Calculations on Ga-doped Ge with a doping level of 10^19.92 cm⁻³ and a growth temperature of 700 °C with our DFT code (r2SCAN) (remark: in holes, at the solubility limit) yield a log10 doping limit (cm⁻³) of 20.82.
Calculations on MoB₂P₄ (P6₃mc) with DFT (r2SCAN) yield a bulk modulus B of 161 GPa.
Calculations on LaCu2 (P6/mmm) with DFT (r2SCAN) yield a crystallographic density Dx of 7.13 g/cm^3, an energy relative to competing phases of -45 meV/atom, a cohesive energy of 4.10 eV atom⁻¹ and a total DOS at the Fermi energy of 0.58 per eV per atom.
Calculations on scheelite-type rubidium pertechnetate with hybrid DFT (HSE06) yield a calculated bandgap of 4.93 eV.
With VASP (PBE, initial state), we obtain for the Si–Si dimer with its dangling bonds capped by –F (left) and –SH (right) a shift in 2p binding energy of the Si atom on the right of 0.32 eV.
With DFT (r2SCAN), we obtain for GaCs₂F₅ (P4/mmm) a crystallographic density Dx of 4.15 g/cm^3, an energy relative to competing phases of -22 meV/atom and a cohesive energy of 4.13 eV atom⁻¹.
Calculations on the Al contact on Si(110) with 3 monolayers of GaP in between with DFT (PBEsol) yield a base-10 logarithm of the density of mid-gap states of 13.40 per eV and cm² and a work of separation W_sep of 2.10 J/m2.
With DFT (r2SCAN), we obtain for the (001) surface of CaRuIrSi2 (I-4m2) (another cut) an E_surf of 1.32 J/m2.
Calculations on a hole polaron in corundum Al₂O₃ strained by 0% and −1.2% with our DFT code (PBEsol with a tuned U) yield a self-trapping energy of 0.614 eV, a polaron hopping barrier of 0.512 eV and an optical trap depth E_opt of 2.58 eV.
With our DFT code (r2SCAN), we obtain for MoTe2, doped with 10^16.1 cm⁻³ Ta, grown at 600 °C with anion share 1 and 10^−4 bar of hydrogen, annealed at 600 °C a log10 hole carrier concentration (cm-3) of 16.10, a common logarithm of the solubility per cubic centimeter of 20.12 and a dopant chemical potential relative to saturation of -0.900 eV.
Calculations on platinum on the (0001) face of ruthenium (temperature 250 °C, pressure 10000 Pa) with VASP (RPBE) yield a minimum exchange energy with the second layer of 0.61 eV, a barrier for the reaction of atomic oxygen with atomic hydrogen of 0.96 eV, an energy barrier for the OH + H reaction of 0.60 eV and a log10 of the cleaning time in s of -2.57.
With DFT (r2SCAN), we obtain for NdIr2P2 (P4/nmm) (remark: 4f moments left out) a magnetic moment per atom of 0.00 μB per atom.
With DFT (r2SCAN), we obtain for SnCdCs₂O₄ (I4̄) a crystallographic density Dx of 5.50 g/cm^3, an energy relative to competing phases of 49 meV/atom and a cohesive energy of 3.71 eV atom⁻¹.
With DFT (r2SCAN), we obtain for CuZn4 (P-3m1) a ΔEf of -0.02 eV atom⁻¹.
Calculations on a Ru₂Y(111) slab (Fd3̄m) (terminated at a different atomic plane) with DFT (PBE) yield an E_surf of 1.89 J/m2.
Calculations on Al₄GaGe₃Te₄ (Pmn2₁) with r2SCAN+rVV10 yield a magnetic moment per atom of 0.00 μB per atom.
Calculations on Ba₅Ge₃H (I4/mcm) with r2SCAN+rVV10 yield a magnetic moment per atom of 0.00 μB per atom.
Calculations on AlPdBa (P6₃/mmc) with DFT (r2SCAN) yield a magnetic moment per atom of 0.11 μB per atom.
Calculations on a cubic (3C) SiC layer with a thickness of 20 µm and a doping density of 4 × 10¹⁵ cm⁻³ with PBE bands corrected to HSE06 with PBE electron-phonon scattering, in an energy-diffusion equation yield a field at which the electron impact ionization coefficient reaches 10⁴ cm⁻¹ of 1.27 MV/cm.
With DFT (r2SCAN), we obtain for AlPdTb (P6̄2m) (remark: 4f levels left out) a calculated bandgap of 0.00 eV.
With DFT (r2SCAN), we obtain for the (111) surface of C15 LaRh2 (Fd-3m) an E_surf of 1.56 J/m2.
With hybrid DFT (HSE06), we obtain for V₂IrInO₈ (C2/m) a calculated bandgap of 2.54 eV.
Calculations on Cs₂ZnC₂O₆ (I4̄2d) with DFT (r2SCAN) yield a ΔEf of -1.70 eV atom⁻¹.
With DFT (r2SCAN), we obtain for CoCuGa (P4mm) a calculated bandgap of 0.00 eV.